First-principles data

Calculations on the B_i defect in cubic Y2O3 (Ia-3) with DD-RSH-CAM yield a nearest-neighbour B–O distance, charge state -2 of 1.42 Å and a nearest-neighbour B–O distance, charge state -3 of 1.49 Å.
With HSE, we obtain for the B_O defect in Aurivillius-phase SrBi2Ta2O9 (Cmc2_1) (Wyckoff 8b site, 1-fold coordinated by Ta, mean neighbour distance 1.89 Å) a nearest-neighbour B–O distance, charge state +5 of 1.35 Å, a B dopant offset from the lattice site at q = +5 of 1.82 Å, a nearest-neighbour B–Ta distance, charge state -3 of 2.16 Å and a B dopant offset from the lattice site at q = -3 of 0.63 Å.